crystal; system; method; remark; result
CH₃CH₂I on Rh(111) in the presence of preadsorbed EtCp (1.9 ligands/nm²); in-plane cell area 1.57 nm²; r2SCAN+rVV10//rev-vdW-DF2; "the same calculation in rev-vdW-DF2 missed its lab check on clean surfaces; the slab's lower magnetic state isn't used"; energy of adsorption (negative = exothermic) -1.28 eV
H₂O adsorbed on Cl-precovered Ru(0001) with 5.9 Cl atoms per nm²; in-plane cell area 1.02 nm²; r2SCAN+rVV10//rev-vdW-DF2; the same calculation in rev-vdW-DF2 missed its lab check on clean surfaces; "energy of adsorption (negative = exothermic) -0.93 eV; change in adsorbate binding energy from the clean surface (positive = weakened, negative = strengthened) -0.18 eV"
HCOOH(ads) on C₆H₆-precovered Mo(321) with a C₆H₆ areal density of 1.2 × 10^14 cm⁻²; in-plane cell area 1.67 nm²; r2SCAN+rVV10//rev-vdW-DF2; the same calculation in rev-vdW-DF2 missed its lab check on clean surfaces; energy of adsorption (negative = exothermic) -2.10 eV
IrCl(CO)₃(ads) on CH₃-precovered Ir(111) with a CH₃ areal density of 5.8 × 10^14 cm⁻²; in-plane cell area 1.03 nm²; r2SCAN+rVV10//rev-vdW-DF2; "the same calculation in rev-vdW-DF2 missed its lab check on clean surfaces; an adsorbed state may be short-lived"; energy of adsorption (negative = exothermic) -2.93 eV